Calculated properties

crystal	space group	theory	electrical resistivity at 300 K [μΩ-cm]
La3Pt2	R-3	r2SCAN	216.0
Mg$_5$Cd$_2$In$_5$	C2/m, no. 12	r2SCAN	14.1
CaCuAl$_4$	Cmcm, no. 63	r2SCAN	15.3
Sc$_4$ZrN$_4$	I4/m, no. 87	r2SCAN	27.1
Hf6CN5	C2/m	r2SCAN	16.6
Hf$_2$SbO$_2$	I4/mmm, no. 139	PBEsol	27.9
B1 YAs	-	PBEsol	20.9
Sm2InGe2	P4/mbm	r2SCAN	51.1
MoSi2-type Ti2Zn	I4/mmm	r2SCAN	45.7
Ag$_6$ZnSn	Pmm2, no. 25	r2SCAN	10.0
Y$_3$Pd$_4$	R$\bar{3}$, no. 148	r2SCAN	33.9
Y$_2$AsS	R$\bar{3}$m, no. 166	PBEsol	17.1